First-principles data

La2Ag3GaAl4 [P-4m2], neutral La vacancy, 30-atom cell, from the pure elements
functional: PET-OMat-S (machine-learned potential)
formation energy: 3.56 eV